{"formula": "conversion of adsorbed Rh(CH3)(PF3)2 and adsorbed hydrogen into adsorbed Rh(PF3)2 and adsorbed CH4 on Rh(211)", "xc": "r²SCAN+rVV10//rev-vdW-DF2", "remark": "the same calculation in rev-vdW-DF2 missed its lab check; the barrier may be far too high, as the path may not begin at the reactant's lowest pose; the slab's lower magnetic state isn't used", "activation barrier with respect to the separately adsorbed reactants [eV]": 1.02}
{"formula": "reaction Ru(PhEt)* + O* → Ru(cyclo[C(CHCH3)CHCHCHCHCH])* + OH* on Ru(0001)", "case": "PhEt: ethylbenzene", "xc": "RPBE//rev-vdW-DF2", "remark": "the barrier may be too low, as DFT didn't follow the whole path", "activation barrier with respect to the separately adsorbed reactants [eV]": 1.40}
{"formula": "surface reaction MoCl5(ads) + H(ads) → MoCl4(ads) + HCl(ads) on Si-terminated hexagonal MoSi2(10-11)", "xc": "r²SCAN+rVV10//rev-vdW-DF2", "remark": "the same calculation in rev-vdW-DF2 missed its lab check; the surface itself rearranges; the saddle is only one stage's, and another may be higher; DFT didn't follow the whole path", "activation barrier with respect to the separately adsorbed reactants [eV]": 1.53}
{"formula": "Al(CH3)2 + TaI5 → Al(CH3)2I + TaI4 reaction with all species adsorbed on Al-terminated Al3Ta(110)", "xc": "RPBE//rev-vdW-DF2", "remark": "a lower minimum lies just before the saddle; further bonds break past the saddle", "activation barrier with respect to the separately adsorbed reactants [eV]": 0.06}